amorphous mixed oxide of indium, gallium and zinc in the atomic proportions 2:1:2, O atom (bonded to 1 In, 1 Ga and 2 Zn at 1.95 to 2.18 Å), defect-free quenched configuration #7 / LAK on r2SCAN geometries (remark: such values missed their lab check; a learned potential made the glass) / NQCC C_Q for ¹⁷O 2.22 MHz